First-principles data

intermetallic La$_2$Ni$_3$Pd$_2$Au$_2$ (space group #42) / MACE-MPA-0 (machine-learned potential) (remark: doubtful: the cell and its end members may not have kept one structure) / ΔE$_{mix}$ vs. Fmmm La$_2$Ni$_3$Pd$_4$ and Fmmm La$_2$Ni$_3$Au$_4$ -11.85 meV per atom
TiTe (space group P4/nmm), sheet, 2 layers / HISS / density of states within about 0.2 eV of the Fermi energy 0.444 states/eV per atom
HfVAu4 (space group P4/mmm), (101) surface, 9.6 Å film / r2SCAN meta-GGA / surface energy σ 1.8 J m-2
AlB2-type ZrB2 (space group P6/mmm), Na substituting for Zr, 5.56% Na / r2SCAN meta-GGA / density of states within about 0.4 eV of the Fermi energy 0.108 states/eV per atom